Calculated properties

Within B3LYP-D4/C-PCM, TS2, oxidation of Si-Ge by the HO2⁻ ion in water, cluster SiF3-Ge(GeH3)3 (model of SiGe) (3 further explicit waters, etchant at 1 mol/L, multistep oxidation; at this point: Ge-O forms, Si-Ge breaks, O-O breaks and H transfer) is found to have a Si-Ge distance (bond to the leaving group) of 2.543 Å and a magnitude of the imaginary frequency of 422 cm-1. Within B3LYP-D4/C-PCM, TS3 of the acid hydrolysis of the Si-Ge bond in Si(OH)3-GeH3 (a SiGe cluster model) with H3O⁺ in water (3 further explicit waters, etchant at 1 mol/L, associative path; at this point: 3 H transfers) is found to have a Si-Ge distance (bond to the leaving group) of 4.551 Å and a magnitude of the imaginary frequency of 1053 cm-1. Within B3LYP-D4/C-PCM, the intermediate in the aqueous oxidation of the Si-Ge bond of Si(OH)2F-GeH3 (a cluster model of SiGe) by peracetic acid (3 further explicit waters, etchant at 1 mol/L, multistep oxidation; at this point: adduct) is found to have a Si-Ge distance (bond to the leaving group) of 2.413 Å.